Simulation summary

We ran DFT-PBEsol on an adsorbed Si atom on Si-terminated LaSi2(101) (ThSi2 structure) (lowest-energy displacement pattern found for the top atoms in the termination's own unit cell) (remark: not checked against measurements) and found that its effective energy of formation at 300 °C with respect to the bulk stoichiometric crystal is 0.29 eV.
When the Al adatom on Al-terminated L12 Al3Lu(110) (ideal surface with the energetically preferred termination) is calculated with RPBE (remark: not checked against measurements; this ideal face wouldn't be stable in equilibrium), the effective energy of formation at 300 °C with respect to the bulk stoichiometric crystal is 0.09 eV.
When a vacancy on the Al sublattice at the Al-terminated (110) facet of D0_22-ordered Al3Nb (ideal surface with the energetically preferred termination) is calculated with RPBE (remark: not checked against measurements), the effective energy of formation at 300 °C with respect to the bulk stoichiometric crystal is 1.27 eV.
When the Nb vacancy on Si-terminated C40 NbSi2(10-11) (unreconstructed) is calculated with RPBE (remark: not checked against measurements; its lowest form is Si vacancy plus Nb vacancy plus Si adatom; may depend on the cell's size; may not be converged with the cell's size; uses lower magnetic states in which it wasn't relaxed; another, rearranged cut of this plane is lower; this ideal face wouldn't be stable in equilibrium), the effective energy of formation at 300 °C with respect to the bulk stoichiometric crystal is 0.23 eV.
When the Sc adatom on the mixed Al–Sc termination of L1_2-type Al3Sc(211) (ideal surface with the energetically preferred termination) is calculated with DFT-r2SCAN (remark: not checked against measurements; uses lower magnetic states in which it wasn't relaxed), the effective energy of formation at 300 °C with respect to the bulk stoichiometric crystal is 1.39 eV.
When the Au vacancy on Au-terminated fluorite AuAl2(100) (ideal surface with the energetically preferred termination) is calculated with DFT-PBEsol (remark: not checked against measurements; its lowest form is 2 × Au vacancy plus Au on Al's site plus Al adatom; this ideal face wouldn't be stable in equilibrium), the effective energy of formation at 300 °C with respect to the bulk stoichiometric crystal is -0.21 eV.
When the Ti vacancy on Si/Ti-terminated Mn5Si3-type Ti5Si3(10-11) (ideal cut, lowest-energy termination) is calculated with RPBE (remark: not checked against measurements; uses lower magnetic states in which it wasn't relaxed), the effective energy of formation at 300 °C with respect to the bulk stoichiometric crystal is 0.34 eV.
We ran DFT-r2SCAN on the Al vacancy on Al/Cu-terminated D513 Cu2Al3(10-10) (ideal cut, lowest-energy termination) (remark: not checked against measurements; its lowest form is Cu vacancy plus Cu on Al's site; a lower form of the defect may exist; this ideal face wouldn't be stable in equilibrium) and found that its effective energy of formation at 300 °C with respect to the bulk stoichiometric crystal is 0.43 eV.
When the Al adatom on the Al-terminated D0_22 Al3Ti(001) surface (ideal surface with the energetically preferred termination) is calculated with DFT-PBEsol (remark: not checked against measurements), the effective energy of formation at 300 °C with respect to the bulk stoichiometric crystal is 0.60 eV.
We ran RPBE on the Al vacancy on Al-terminated D513 Ni2Al3(10-10) (ideal surface with the energetically preferred termination) (remark: not checked against measurements) and found that its effective energy of formation at 300 °C with respect to the bulk stoichiometric crystal is 0.62 eV.
When the Si vacancy on Si/Zr-terminated CuAl2-type Zr2Si(211) (ideal cut, lowest-energy termination) is calculated with RPBE (remark: not checked against measurements; this ideal face wouldn't be stable in equilibrium), the effective energy of formation at 300 °C with respect to the bulk stoichiometric crystal is 0.78 eV.
We ran RPBE on Ru vacancy in RuAl [Pm-3m] (remark: the same calculation in r2SCAN missed its lab check on diffusion in compounds; uses lower magnetic states in which it wasn't relaxed) and found that its effective energy of formation of the defect at 300 °C, stoichiometric crystal is 1.40 eV.
When the Zr adatom on the Si-terminated C49 ZrSi2(021) surface (unreconstructed) is calculated with DFT-PBEsol (remark: not checked against measurements; a lower form of the defect may exist; another, rearranged cut of this plane is lower; this ideal face wouldn't be stable in equilibrium), the effective energy of formation at 300 °C with respect to the bulk stoichiometric crystal is 1.87 eV.
We ran RPBE on the Al self-interstitial (Al_{i}) in Al5W [P6322, hexagonal] (remark: not checked against measurements) and found that its effective energy of formation of the defect at 300 °C, stoichiometric crystal is 4.32 eV.
When a vacant Si site (Va_{Si}) in Ni2Si [Pnma, orthorhombic] is calculated with RPBE (remark: the same calculation in r2SCAN missed its lab check on diffusion in compounds), the effective energy of formation of the defect at 300 °C, stoichiometric crystal is 0.85 eV.
We ran DFT-PBEsol on the Ti vacancy on Al/Ti-terminated L10 TiAl(101) (unreconstructed) (remark: not checked against measurements; may include the magnetism of the slab's underside; uses lower magnetic states in which it wasn't relaxed) and found that its effective energy of formation at 300 °C with respect to the bulk stoichiometric crystal is 0.85 eV.
When interstitial Al in Al3Zr [Pm-3m] is calculated with RPBE (remark: not checked against measurements), the effective energy of formation of the defect at 300 °C, stoichiometric crystal is 3.21 eV.
When V_Ta at the Si/Ta-terminated C40 TaSi2(11-20) surface (ideal surface with the energetically preferred termination) is calculated with DFT-PBEsol (remark: not checked against measurements; a lower form of the defect may exist; this ideal face wouldn't be stable in equilibrium), the effective energy of formation at 300 °C with respect to the bulk stoichiometric crystal is 0.14 eV.
When the Si self-interstitial (Si_{i}) in RhSi [P213, cubic] is calculated with RPBE (remark: not checked against measurements; its lowest form is Si on Rh's site plus Rh interstitial), the effective energy of formation of the defect at 300 °C, stoichiometric crystal is 4.51 eV and the Eb for Si on Rh's site and Rh interstitial (positive if bound) is 2.58 eV.
When a single Mo adatom on the Al-terminated C2/m Al8Mo3(201) surface (surface atoms displaced to the most stable 1×1 structure found, β = 101° setting) is calculated with RPBE (remark: not checked against measurements; a lower form of the defect may exist; this form of the face wouldn't be stable in equilibrium), the effective energy of formation at 300 °C with respect to the bulk stoichiometric crystal is 0.67 eV.
We ran RPBE on the Si adatom on Si-terminated C49 TiSi2(021) (ideal cut) (remark: not checked against measurements; another, rearranged cut of this plane is lower; this ideal face wouldn't be stable in equilibrium) and found that its effective energy of formation at 300 °C with respect to the bulk stoichiometric crystal is -0.18 eV.
When the Ca self-interstitial (Ca_{i}) in CaSi [Cmcm, orthorhombic] is calculated with RPBE (remark: not checked against measurements), the effective energy of formation of the defect at 300 °C, stoichiometric crystal is 3.74 eV.
We ran RPBE on the Si vacancy on Si/Ti-terminated FeB-type TiSi(001) (ideal cut, lowest-energy termination) (remark: not checked against measurements; uses lower magnetic states in which it wasn't relaxed; this ideal face wouldn't be stable in equilibrium) and found that its effective energy of formation at 300 °C with respect to the bulk stoichiometric crystal is 1.35 eV.
We ran DFT-PBEsol on the Si adatom on the Pd-terminated Pd2Si(10-11) surface (Fe2P structure) (ideal surface with the energetically preferred termination) (remark: not checked against measurements; the crystal distorts easily, so it may depend on the cell) and found that its effective energy of formation at 300 °C with respect to the bulk stoichiometric crystal is 0.90 eV.
When V_Rh at the Al-terminated (100) surface of CsCl-type RhAl (ideal surface with the energetically preferred termination) is calculated with DFT-PBEsol (remark: not checked against measurements; may include the magnetism of the slab's underside; this ideal face wouldn't be stable in equilibrium), the effective energy of formation at 300 °C with respect to the bulk stoichiometric crystal is 0.00 eV.
We ran DFT-PBEsol on the Al vacancy on Al-terminated A15 Mo3Al(111) (ideal surface with the energetically preferred termination) (remark: not checked against measurements; its lowest form is Al vacancy plus Al on Mo's site plus Mo on Al's site; this ideal face wouldn't be stable in equilibrium) and found that its effective energy of formation at 300 °C with respect to the bulk stoichiometric crystal is 0.42 eV.
We ran DFT-PBEsol on the Os self-interstitial (Os_{i}) in Os2Al3 [I4/mmm, tetragonal] (remark: not checked against measurements; its lowest form is Os on Al's site plus Al interstitial; uses lower magnetic states in which it wasn't relaxed) and found that its effective energy of formation of the defect at 300 °C, stoichiometric crystal is 6.37 eV and its Eb for Os on Al's site and Al interstitial (positive if bound) is 0.12 eV.
We ran DFT-PBEsol on a vacant W site (Va_{W}) in W5Si3 [I4/mcm, tetragonal] (remark: the same calculation in r2SCAN missed its lab check on diffusion in compounds) and found that its effective energy of formation of the defect at 300 °C, stoichiometric crystal is 0.58 eV.
When the Y self-interstitial (Y_{i}) in YSi [Cmcm, orthorhombic] is calculated with DFT-PBEsol (remark: not checked against measurements), the effective energy of formation of the defect at 300 °C, stoichiometric crystal is 6.17 eV.
When substitutional Si on the Ir sublattice paired with a single Ir vacancy in IrSi [Pnma, orthorhombic] is calculated with DFT-PBEsol (remark: the same calculation in r2SCAN missed its lab check on diffusion in compounds; the perfect crystal would probably distort at 0 K; the crystal distorts easily, so it may depend on the cell; may not be converged with the cell's size), the effective energy of formation of the defect at 300 °C, stoichiometric crystal is 4.92 eV.
When Al on Cu's site paired with one Cu vacancy in CuAl [C2/m] (cell with β = 125°) is calculated with DFT-r2SCAN (remark: this method missed its lab check on diffusion in compounds), the effective energy of formation of the defect at 300 °C, stoichiometric crystal is 0.77 eV.
We ran RPBE on the silicon adatom on the silicon-terminated (10-11) face of C40-phase VSi2 (lowest-energy displacement pattern found for the top atoms in the termination's own unit cell) (remark: not checked against measurements; uses lower magnetic states in which it wasn't relaxed; this form of the face wouldn't be stable in equilibrium) and found that its effective energy of formation at 300 °C with respect to the bulk stoichiometric crystal is 0.10 eV.